Simulation summary

According to r²SCAN, Y2O2Te (space group I4/mmm) (-1% biaxial strain in the (001) plane) has a hole mass (harmonic mean over directions) of 0.425 m_e, an energy relative to the unstrained cell of 2.740 meV/atom and a mean in-plane stress, positive in tension of -2.294 GPa.
According to GGA-PBEsol, Sc2ZnSiO6 (space group P21/c) (+0.75% [100]/[010] shear strain) (remark: doubtful) has a hole mass (harmonic mean over directions) of 3.015 m_e.